PBEsol predicts that a cubic OsIr7Al8(2 1 1) slab (Pm-3m, no. 221) has a surface energy of 2.79 J/m2.
r²SCAN predicts that an orthorhombic YSbS3(1 0 1) slab (Pnma, no. 62) has a surface energy of 0.38 J/m2.
r²SCAN gives a cubic Sr4Re6O19(1 1 1) slab (I23, no. 197) a surface energy of 1.15 J/m2.
r²SCAN gives the (02-21) surface of MgAl2O4 (R-3) a surface energy of 1.74 J/m2. As measured, MgAl2O4 (spinel, Fd-3m) has a mean surface energy of 1.8 J/m² (surface enthalpy, average over faces, derived indirectly, oxide melt solution calorimetry).
r²SCAN gives the (301) surface of Mg5In2Ga (I4/mcm) a surface energy of 0.66 J/m2.
r²SCAN predicts that an orthorhombic MnFeNi2B3(3 0 2) slab (Pnma, no. 62) has a surface energy of 2.60 J/m2.
r²SCAN gives the (11-21) surface of Mn3Co3Ge2As (P-62m) a surface energy of 1.25 J/m2.
r²SCAN gives a cubic La3Pd3Se4(3 1 0) slab (I-43d, no. 220) a surface energy of 0.51 J/m2.
r²SCAN gives a trigonal MnFeS2(11-21) slab (P-3m1, no. 164) a surface energy of 0.54 J/m2.
r²SCAN gives a pyrite-type PtP2(2 0 1) slab (Pa-3, no. 205) (remark: may be polar) a surface energy of 1.97 J/m2.
r²SCAN gives an orthorhombic W2C(1 0 2) slab (Pbcn, no. 60) a surface energy of 2.72 J/m2.
r²SCAN+rVV10 predicts that a tetragonal CsCu4S3(0 0 1) slab (P4/mmm, no. 123) has a surface energy of 0.49 J/m2.
r²SCAN+rVV10 predicts that a cubic CsTlBr3(1 1 1) slab (Fm-3m, no. 225) has a surface energy of 0.17 J/m2.
r²SCAN predicts that a brownmillerite-type Sr2Fe2O5(1 0 0) slab (Ima2, no. 46) has a surface energy of 1.28 J/m2.
r²SCAN+rVV10 predicts that a trigonal HgGa2(01-11) slab (P-3m1, no. 164) has a surface energy of 0.45 J/m2.
r²SCAN gives a tetragonal Pb2TiO4(1 1 1) slab (P42/mbc, no. 135) a surface energy of 0.51 J/m2.
r²SCAN+rVV10 predicts that a tetragonal Li2CaSnS4(0 0 1) slab (I-42m, no. 121) (remark: may be polar) has a surface energy of 0.88 J/m2.
r²SCAN gives the (110) surface of NpTa3B4O16 (C222) a surface energy of 0.82 J/m2.
r²SCAN predicts that a tetragonal TaPdPt2(1 1 2) slab (I4/mmm, no. 139) has a surface energy of 2.12 J/m2.
r²SCAN predicts that a rhombohedral ScV2MoC3H(10-17) slab (R3m, no. 160) has a surface energy of 1.37 J/m2.
r²SCAN gives the (100) surface of Pb4Sn2Ta2O13 (Imm2) a surface energy of 0.94 J/m2.
r²SCAN gives a rhombohedral LiAu2(0001) slab (R-3m, no. 166) a surface energy of 0.54 J/m2.
r²SCAN gives a rhombohedral Li3Mo2N4(0001) slab (R-3m, no. 166) a surface energy of 0.22 J/m2.
PBEsol gives a rhombohedral CdGa2O4(01-12) slab (R3m, no. 160) a surface energy of 0.73 J/m2.